Computed values

r2SCAN+rVV10 gives monoclinic Rb2PuZrSe4 in P2/m a mean Bader charge (Rb) of 0.78 e, a mean Bader charge (Pu) of 1.63 e, a mean Bader charge (Zr) of 1.92 e and a mean Bader charge (Se) of -1.27 e.

r2SCAN meta-GGA gives tetragonal YSc2Pt3 in P4/mmm a states at the Fermi level of 0.57 per eV per atom.